LDA predicts that monoclinic MoW₂Si₃Ge₃ (C2, no. 5) has a density of 10.23 g/cm3, a mean distance to the closest neighbouring atom of 2.580 Å, a cell length a of 4.647 Å, a cell parameter along the b axis of 8.057 Å, a unit cell dimension c of 6.638 Å and an angle between the a and c axes of the conventional cell of 90.05 deg.
PBEsol predicts that Pb2SeS (P4/mmm) has a density of 8.048 g/cm3, a mean distance to the closest neighbouring atom of 3.004 Å, a mean nearest-neighbour (NN) distance of sulfur for a coordination number of 6 of 3.004 Å and a mean nearest-neighbour (NN) distance of selenium for a coordination number of 6 of 3.004 Å.